First-principles data

| Crystal | Case | Functional | Remark | Segregation energy relative to the film center (negative = favorable) [eV per Si] |
|---|---|---|---|---|
| unsupported 6-cation-layer HfO₂ (101) slab cleaved from the tetragonal P42/nmc phase | indexed on a 3.6 × 3.6 × 5.2 Å cell, bare, doped with 1 Si for Hf per 45 Å² cell, dopants in the outermost cation layer | r²SCAN on r²SCAN+rVV10 geometries | the same calculation in r2SCAN+rVV10 missed its lab check; the doped film is only metastable | -0.240 |